First-principles data

OH-terminated amorphous SiO2 (4.1 OH nm⁻²), reaction O-H* + TiI4 → O-TiI3* + HI at a full inhibitor layer of (dimethylamino)trimethylsilane (bound by SiMe3(NMe2) + H* → SiC3H9* + C2H7N; 2.8 per nm²), less one molecule per cell,, 1.45 nm² cell, gas at 10 Pa
functional: transition-state theory on r2SCAN+rVV10
remark: not checked against measurements; one patch of a glass that a learned potential made; the slab has a lower form; with estimated vibrations
log10 of the site-normalised net rate (s⁻¹) at 250 °C, parallel reactions not considered: -3.6
log10 of the site-normalised net rate (s⁻¹) at 400 °C, parallel reactions not considered: -3.0
log10 of the site-normalised net rate (s⁻¹) at 550 °C, parallel reactions not considered: -2.5

OH-terminated amorphous HfO2 (6.7 OH nm⁻²), reaction O-H* + Hf(NMe2)4 → O-Hf(NMe2)3* + HNMe2 (Hf(NMe2)4 = tetrakis(dimethylamido)hafnium) at a full inhibitor layer of 1-hexyne (bound by BuCCH + OH* → C6H9* + H2O; 5.0 per nm²), less one molecule per cell,, 1.19 nm² cell, gas at 10 Pa
functional: transition-state theory on optB88-vdW//r2SCAN+rVV10
remark: not checked against measurements; a surface atom is drawn up, over an unknown barrier; an unconfirmed saddle; one patch of a glass that a learned potential made; the separated products may be too high; with estimated vibrations
log10 of the site-normalised net rate (s⁻¹) at 150 °C, parallel reactions not considered: -12.2
log10 of the site-normalised net rate (s⁻¹) at 250 °C, parallel reactions not considered: -10.9
log10 of the site-normalised net rate (s⁻¹) at 350 °C, parallel reactions not considered: -10.0

clean (100) surface of TiN, reaction Ru(tmm)(CO)3 → Ru(tmm)(CO)2* + CO* (Ru(tmm)(CO)3 = tricarbonyl(trimethylenemethane)ruthenium) at a full inhibitor layer of 2,2,6,6-tetramethyl-3,5-heptanedione (enol) (bound by Hthd → C11H19O2* + ½ H2; 1.7 per nm²), 1.78 nm² cell, gas at 10 Pa
functional: transition-state theory on r2SCAN+rVV10
remark: not checked against measurements; from a constrained structure, not a true saddle; the product can fall back, so it assumes a further step that takes 1 s; with estimated vibrations
log10 of the site-normalised net rate (s⁻¹) at 150 °C, parallel reactions not considered: -12.7
log10 of the site-normalised net rate (s⁻¹) at 250 °C, parallel reactions not considered: -12.9
log10 of the site-normalised net rate (s⁻¹) at 350 °C, parallel reactions not considered: -13.0

bare Ru(0001) slab, reaction HfCp(NMe2)3 → C11H22HfN3* + H* (by C-H scission; HfCp(NMe2)3 = (cyclopentadienyl)tris(dimethylamido)hafnium) at a full inhibitor layer of butyltrihydroxysilane (bound by Si(nBu)(OH)3 → SiC4H11O3* + ½ H2; 5.1 per nm²), 1.57 nm² cell, gas at 10 Pa
functional: transition-state theory on rev-vdW-DF2//r2SCAN+rVV10
remark: not checked against measurements; from a constrained structure, not a true saddle; the final products' energy is unknown; with estimated vibrations
log10 of the site-normalised net rate (s⁻¹) at 150 °C, parallel reactions not considered: -81.4
log10 of the site-normalised net rate (s⁻¹) at 250 °C, parallel reactions not considered: -67.2
log10 of the site-normalised net rate (s⁻¹) at 350 °C, parallel reactions not considered: -57.5